Calculations on Ag2ZnSiS4(010) covered by Ru(10-10) with r²SCAN+rVV10 yield a shortest distance across of 2.31 Å and an interface dipole of -0.339 eV.
With r²SCAN+rVV10 with HSE06 band edges, we obtain for TiO2(100) [P42/mnm] covered by CdO(100) a valence offset (film less substrate) of 1.00 eV and a conduction offset (film less substrate) of -1.49 eV.
Calculations on the 2D heterostructure SnO/arsenene with r²SCAN+rVV10 with HSE06 band edges (remark: this method failed a lab check: barrier for holes) yield a hole barrier from the lower sheet into the upper of 0.501 eV.
With r²SCAN+rVV10, we obtain for Ge(100) covered by RbF(100) a shortest distance across of 2.38 Å and an interface dipole of -3.13 eV.
Calculations on Hf(0001) covered by LiPd(10-11) with r²SCAN+rVV10 yield a work of separation of 3.33 J/m², a shortest distance across of 2.59 Å and a contact potential of -0.893 eV.
Calculations on hexagonal ZnS(10-10) [4H polytype] covered by TiGa3(101) with r²SCAN+rVV10 (remark: this method failed a lab check: work of separation) yield a work of separation of 1.27 J/m².
With r²SCAN+rVV10, we obtain for Fm-3m BaO(100) on P42/nmc Zn3P2(001) a work of separation of 1.10 J/m², a shortest distance across of 1.93 Å and an interface dipole of -2.05 eV.
With r²SCAN+rVV10 with HSE06 band edges, we obtain for Sc2C(0001)/BaCu2O2(100) (remark: this method failed a lab check: a barrier's change between two metals on one substrate) an electron barrier of 0.191 eV and a hole barrier of 2.39 eV.